DFT results

At the r²SCAN level, the (115) facet of Na3Pd13Si2 [P4/mmm, tetragonal] shows a surface energy γ of 1.2 J m⁻². According to r²SCAN, the (111) facet of Sc7HfAg4Ga4 [P-43m, cubic] has a surface energy γ of 1.4 J m⁻².